First-principles data

BeCdSSe (space group R3m)
functional: WC
effective mass of electrons: 0.18 m0

SrPbTi2O6 (space group P4/mmm), +1.5% biaxial strain in the (001) plane, other dimensions held
functional: DFT (PBE)
remark: doubtful: the result may have an error that comes from the set-up or the analysis
effective mass of electrons: 0.67 m0

tetragonal PbTiO3 (space group P4mm)
functional: DFT-LDA
remark: doubtful
effective mass of electrons: 0.76 m0

AlB3N4 (space group Pm)
functional: GFN1-xTB (tight binding)
effective mass of electrons: 0.59 m0

HfGeSi2O8 (space group Imm2), biaxially strained by +2% in the (001) plane
functional: DFT (PBEsol)
effective mass of electrons: 0.36 m0

GeC (space group R-3m), at a pressure of 4.5 GPa
functional: DFT-LDA
effective mass of electrons: 0.20 m0

InP, biaxially strained by +1.2% in the (001) plane
functional: DFT (PBEsol)
effective mass of electrons: 0.04 m0
experiment: unstrained InP (F-43m): electron mass 0.077 m_e (conductivity)

In2BAlN4 (space group I-4), -1% biaxial strain in the (001) plane
functional: DFT (PBEsol)
effective mass of electrons: 0.21 m0

BaCaTi2O6 (space group Imm2)
functional: DFT (PBEsol)
effective mass of electrons: 0.90 m0

Y4MgZnSe8 (space group F-43m), at a pressure of 0.5 GPa
functional: vdW-DF
effective mass of electrons: 0.25 m0

KO3Cl (space group R3m), cell parameters taken from KO3Br
functional: DFT (PBEsol)
effective mass of electrons: 1.34 m0

Pb2YNbO6 (space group Fm-3m)
functional: DFT (PBEsol)
effective mass of electrons: 0.27 m0